- Nb2O3 (C2/c), (101) surface: r2SCAN surface energy per unit area 1.20 J/m2
- FrRbPa₂Te₆ (Fm3̄m, no. 225): r2SCAN+rVV10 compression modulus 45 GPa
- Ti (Ibam, no. 72), treated as non-magnetic: r2SCAN volumetric mass density 4.60 g/cm^3, E_coh per atom 4.68 eV/atom, DOS at the Fermi level 0.996 per eV per atom; vs experiment: Ti (P63/mmc): cohesive energy 4.855 eV per atom (sublimation energy); Ti (α, P63/mmc): density 4.506 g/cm³
- CsCN (R3m, no. 160): diffusion Monte Carlo on cohesion (with LDA's fixed nodes) DMC atomization energy per atom 4.80 eV/atom